First-principles data

Q: What does HSE06 on r2SCAN geometries give for a Zn atom (bonded to 4 O; 2.78 Å from the defect) at interstitial H (charge +1; as a hydroxyl; nearest metals In at 2.7 Å, Zn at 2.8 Å, In at 2.8 Å, In at 3.1 Å and In at 3.1 Å) in amorphous InGaZnO4 (cooled at 270 K/ps) (remark: such values missed their lab check; a learned potential made the glass; includes a lasting rearrangement of the glass)?
A: The quadrupole coupling C_Q of ⁶⁷Zn is 25.7 MHz.